Cu2HgSiTe3Se [Cm, #8] by r2SCAN -> rigidity modulus 24 GPa, Young's modulus 63 GPa
ordered ScSe0.8S0.2 [I4/m, #87] by r2SCAN -> rigidity modulus 49 GPa, Young's modulus 123 GPa
CuAu-ordered CuInTe2 [P-4m2, #115] by r2SCAN+rVV10 -> rigidity modulus 21 GPa, Young's modulus 57 GPa [measured: CuInTe2 (chalcopyrite, I-42d): Young's modulus = 64 GPa (ultrasound)]
GeSiTe3 [P-1, #2] by r2SCAN+rVV10 -> rigidity modulus 6 GPa, Young's modulus 16 GPa